Computed values

1. LaCo2Ga5 (100) [Immm, orthorhombic], 4.0 Å thin film: r²SCAN electronic density of states near the Fermi level (within about 0.2 eV) 0.626 states/eV per atom